{"compound": "F₆FeK", "space_group": "R3̄m", "method": "GW (G0W0 from r²SCAN)", "calculated band gap [eV]": 5.45}
{"compound": "BiSb₃Se₆", "space_group": "Cm", "method": "rVV10", "remark": "without LO-TO splitting", "highest zone-center phonon [cm-1]": 189}
{"compound": "NiIn2", "space_group": "Fm-3m", "system": "+2% biaxial strain in the (001) plane, other dimensions held", "method": "HSE06 hybrid DFT", "lowest optical phonon at the zone centre (negative if imaginary) [cm⁻¹]": 123.4}
{"compound": "Br₄MoO", "space_group": "P1", "method": "SevenNet-0+D3(BJ) (machine-learned potential)", "remark": "doubtful", "volume [Å³/atom]": 24.4}